Computed values

Within HSE06-D3(BJ)//r²SCAN+rVV10 with a CCSD(T) cluster correction, the etch step (*Si)2(*SiCl)Si• + HBr(g) → (*Si)2(*SiCl)SiBr + H(g) (the dangling bond taking Br from HBr) on dimer-reconstructed Si(100)-(2×1) surface with each dimer atom capped by one Cl (1.18 nm² supercell) (remark: not checked against measurements) is found to have an E$_{ads}$ of the reactant prior to reaction (more negative = stronger binding) of -0.26 eV, a reaction energy from the separated reactants to the separated products of 0.26 eV, an energy change from the separated reactants to the products as adsorbed, desorption not included of 0.24 eV and an E$_{des}$ of the gaseous product of 0.02 eV. Within ωB97M-V//r²SCAN+rVV10 with a CCSD(T) cluster correction, the reaction N-H* + Si2Cl6 → N-Si(SiCl3)Cl2* + HCl (first ligand exchange; SiCl3 = trichlorosilyl) on α-cristobalite SiO$_2$(101) at a coverage of 4.9 NH$_2$ nm⁻² (1.63 nm² supercell) (remark: not checked against measurements; the surface is metastable, as it has a lower form) is found to have an adsorption energy before reaction, E(adsorbed) − E(separated) of -0.89 eV, a reaction energy from separated reactants to separated products of -0.38 eV, an E$_{rxn}$ with the gaseous product still adsorbed, relative to the separated reactants of -0.71 eV and a product desorption energy of 0.34 eV. Within r²SCAN+rVV10, the etch step (*Ge)(*GeH)(*Si)SiH + Cl2(g) → (*Ge)(*Si)SiHCl + *GeHCl (Cl2 breaking the Si-Ge dimer bond) on Si$_{0.5}$Ge$_{0.5}$(100)-(2×1) slab with every dimer atom bonded to a single H (initial bond lengths at one Si site: Si–H 1.49 Å, Si–Si 2.36 Å, Si–Ge 2.40 and 2.45 Å, cell area 1.22 nm²) (remark: not checked against measurements; one random arrangement of the alloy) is found to have an E$_{ads}$ of the reactant prior to reaction (more negative = stronger binding) of -0.25 eV and a reaction energy relative to the separated reactants of -3.28 eV.